DFT results

r²SCAN+D3(BJ) run on PtNO2F6 in Cmmm, pressure: 8 GPa finished: N(E) within ~0.2 eV of EF = 0.495 states/eV per atom, spin polarisation near the Fermi level = -91.74 %, largest on-site spin moment = 0.458 μB